| Formula | Space group | Method | Remark | Result |
|---|---|---|---|---|
| Bi$_{2}$Ga$_{2}$Pt$_{4}$ZrHf$_{3}$ | No. 5 | PET-OMAD-S (machine-learned potential) | - | shear modulus (Hill average) 59.30 GPa; Young's modulus (Hill average) 155.6 GPa; highest zone-centre vibration of the computed cell 225.4 cm⁻¹; energy of mixing from Zr2Pt2GaBi and Hf2Pt2GaBi in the I-42d structure -0.436 meV/atom; Poisson's ratio (Hill average) 0.312; longitudinal speed of sound in a polycrystal 4.071 km/s |
| PdIrNb$_{2}$ | No. 123 | HSE | doubtful: it includes the strain energy of another functional's geometry | formation energy -0.5 eV/atom |